Simulation summary

In experiments on Nb2O5 (U3O8 type), the band gap is 3.3 eV. Nb₂O₅ in C2, monoclinic was studied in HSE06, where its calculated energy band gap equals 3.3 eV.

Ga2TeSe2 in Cc was studied in r2SCAN+rVV10, where its calculated energy band gap equals 0.9 eV.